Computed values

formula  space group  case  method  remark  result
Ba2IrBiN  P4/mmm  Pt substituting for Ir, 1 in 6  optPBE-vdW  -  DOS within ~0.4 eV of E_F 0.411 states/eV per atom
CoNb3S6  P6322  substitutional Sn on the Co site, 1/4 substitution  r²SCAN-L  -  DOS within ~0.4 eV of E_F 0.415 states/eV per atom
Mo2C  P-31m  substitutional Mg on the Mo site, 1/18 substitution  r2SCAN meta-GGA  -  DOS within ~0.4 eV of E_F 0.550 states/eV per atom
NpNi2  C2/m  substitutional Zr on the Np site, 1/12 substitution  DFT-LDA  -  DOS within ~0.4 eV of E_F 1.910 states/eV per atom; near-E_F spin polarization 1.28 %; total spin magnetic moment of the cell 3.566 μ_B; maximum local spin moment 2.875 μ_B
CaYSe2  P4/mmm  substitutional S on the Se site (next to 4 Ca and 2 Y), 25% S-doped  rMS-RPBEl  -  DOS within ~0.4 eV of E_F 0.298 states/eV per atom
Ca4Zr3TaN8  R-3m  substitutional P on the N site (next to 3 Ca and 3 Zr), 1/16 substitution  DFT (PBEsol)  -  DOS within ~0.4 eV of E_F 0.137 states/eV per atom
Hf4ZrC5  I4/mmm  neutral Hf self-interstitial, cell size N_atoms = 50  HSE06 hybrid DFT  -  DOS within ~0.4 eV of E_F 0.119 states/eV per atom
TaMo3Ge4Si4  Pm  substitutional Ga on the Si site (next to 3 Ge, 3 Mo, 2 Si and 2 Ta), 1/8 substitution  DFT (PBEsol)  -  DOS within ~0.4 eV of E_F 0.309 states/eV per atom
LaPdCd  P31m  neutral Cd antisite on the La site, cell size N_atoms = 27  optPBE-vdW  -  DOS within ~0.4 eV of E_F 0.688 states/eV per atom
Au6AgSn  P-6m2  neutral Ag self-interstitial, cell size N_atoms = 24  HISS  -  DOS within ~0.4 eV of E_F 0.211 states/eV per atom
Co3PtPd2  P3m1  substitutional Zn on the Pd site (site 1 of 2), 12.5% Zn-doped  r²SCAN+rVV10  -  DOS within ~0.4 eV of E_F 0.838 states/eV per atom; near-E_F spin polarization -63.95 %; total spin magnetic moment of the cell 25.57 μ_B; maximum local spin moment 2.118 μ_B
RbO8  C2/m  neutral O vacancy defect (3-fold site), cell size N_atoms = 36  HISS  doubtful: the average over energy may be far from the value at the Fermi level itself, and can even change the other way  DOS within ~0.4 eV of E_F 0.175 states/eV per atom
Hf2Si  I4/mcm  -  mBEEF  -  DOS within ~0.4 eV of E_F 0.454 states/eV per atom
SbGaTe3  P-1  neutral Te vacancy defect (site 1 of 3), cell size N_atoms = 30  rVV10  -  DOS within ~0.4 eV of E_F 0.199 states/eV per atom
FrGaP  Immm  -  DFT (PBEsol)  -  DOS within ~0.4 eV of E_F 0.227 states/eV per atom
TaS2  R-3m  substitutional Ru on the Ta site, 1/8 substitution  HSEsol  -  DOS within ~0.4 eV of E_F 0.309 states/eV per atom
Ir3RhAl4  I4/mmm  substitutional Ge on the Al site, 1/16 substitution  HSE06 hybrid DFT  -  DOS within ~0.4 eV of E_F 0.285 states/eV per atom
V2W  Fd-3m  neutral vanadium antisite on the W site, cell size N_atoms = 24  MS0  -  DOS within ~0.4 eV of E_F 0.574 states/eV per atom
Ag3TeSe4  Pmn21  -  HSE06 hybrid DFT  -  DOS within ~0.4 eV of E_F 0.283 states/eV per atom
IrPt4Ni5  P4/mmm  -  r2SCAN meta-GGA  -  DOS within ~0.4 eV of E_F 1.143 states/eV per atom; near-E_F spin polarization -33.74 %; maximum local spin moment 0.909 μ_B
CaTi4O8  R-3m  neutral O vacancy (site 1 of 2), 26-atom cell  HSE06 hybrid DFT  -  DOS within ~0.4 eV of E_F 0.354 states/eV per atom
Sc2CoGa  Fm-3m  neutral Co vacancy defect, cell size N_atoms = 32  TM  not the ground state  DOS within ~0.4 eV of E_F 0.573 states/eV per atom; near-E_F spin polarization 10.00 %; total spin magnetic moment of the cell 7.374 μ_B; maximum local spin moment 1.531 μ_B
Al5S8  F-43m  C substituting for S (3-fold site), 1 in 32  DFT-LDA  -  DOS within ~0.4 eV of E_F 0.002 states/eV per atom
HfNi9Si2  P4/mmm  neutral Hf vacancy, 48-atom cell  r2SCAN meta-GGA  -  DOS within ~0.4 eV of E_F 0.760 states/eV per atom